Computed values

Crystal, Symmetry, Functional, "Smallest vertical gap relative to the band gap Eg, both from DD-r2SCANH [eV]"
Cu1 Li1 S1, F-43m, DD-r2SCANH with spin-orbit coupling, 0.00
Ga1 Li1 O6 Ti2, Cm, DD-r2SCANH with spin-orbit coupling, 0.41
Be2 Mg1 Te4 Zn1, I-4, DD-r2SCANH with spin-orbit coupling, 0.00
K1 Se1 Tl1, P3m1, DD-r2SCANH with spin-orbit coupling, 0.12
barium iodate, Cc, DD-r2SCANH with spin-orbit coupling, 0.07
B1 Se3 W1, P3m1, DD-r2SCANH with spin-orbit coupling, 0.20
Al3 Ga1 O6, R3, DD-r2SCANH with spin-orbit coupling, 0.06
Cd1 F5 Ga1, C2/c, DD-r2SCANH with spin-orbit coupling, 0.00
Ca2 Lu1 N1 O2, I4/mmm, DD-r2SCANH with spin-orbit coupling, 0.04
Cs1 Ge1 Mg1 Rb1 Te4, I222, DD-r2SCANH with spin-orbit coupling, 0.49
hafnium molybdate, P-3m1, DD-r2SCANH with spin-orbit coupling, 0.07
HfTi3O8, P2, DD-r2SCANH with spin-orbit coupling, 0.00
SnGe2O6, P42/mnm, DD-r2SCANH with spin-orbit coupling, 0.00
NaMg2AlSe4, Pmn21, DD-r2SCANH with spin-orbit coupling, 0.00
F6 Ge1 Pb1, R-3, DD-r2SCANH with spin-orbit coupling, 0.32
wolframite-type scandium tantalate, -, DD-r2SCANH with spin-orbit coupling, 0.00
CaAlON, P3m1, DD-r2SCANH, 0.30
Mg1 O6 Si1 W1, P312, DD-r2SCANH with spin-orbit coupling, 0.45
Ag4 Cu1 I5, P-1, DD-r2SCANH with spin-orbit coupling, 0.00
beryllium telluride, F-43m, DD-r2SCANH with spin-orbit coupling, 1.74
PoS2, R-3m, DD-r2SCANH with spin-orbit coupling, 0.11
Ge2 Si1 Sn1, I-42d, DD-r2SCANH with spin-orbit coupling, 0.11
Nb1 O5 Ta1, P-1, DD-r2SCANH with spin-orbit coupling, 0.14
Al2 Ba1 O7 Sb2, R32, DD-r2SCANH with spin-orbit coupling, 0.39
CsTl3Sn4S6, P21, DD-r2SCANH with spin-orbit coupling, 0.00
Cl2 Cs2 F2 Ge1, Pnma, DD-r2SCANH with spin-orbit coupling, 0.00
K2 Mg3 Te4, Pm, DD-r2SCANH with spin-orbit coupling, 0.00
LiAuGe2Cl6, Pa-3, DD-r2SCANH with spin-orbit coupling, 0.00
grumiplucite (Bi2HgS4), -, DD-r2SCANH with spin-orbit coupling, 0.00
beryllium diphosphide, Pna2_1, DD-r2SCANH, 0.50
Na1 O6 Pb1 Sb1 Sn1, R3, DD-r2SCANH with spin-orbit coupling, 1.04
Cd1 Ge1 In2 N4, Cmc2_1, DD-r2SCANH with spin-orbit coupling, 0.00